First-principles data

formula, system, functional, remark, C_Q(⁶⁷Zn) [MHz]
a-InGaZnO4 at a low density of 4.75 g/cm³, "Zn atom (bonded to 4 O; 3.47 Å from the defect) at interstitial H (charge -1; as H on metal; nearest metals Zn at 1.7 Å, In at 1.9 Å, In at 3.4 Å, Zn at 3.5 Å and Ga at 3.5 Å)", LAK on r2SCAN geometries, such values missed their lab check; a learned potential made the glass; usually not the lowest form at this charge; includes a lasting rearrangement of the glass, 18.4